Calculated properties

Formula	Symmetry	Theory	Remark	Energy of mixing from Cd5BeS3Te3 and Mg5BeS3Te3 in the Cm structure [meV/atom]
Mg4CdBeS3Te3	Cm	HSE06	doubtful: it includes the strain energy of another functional's geometry	11.01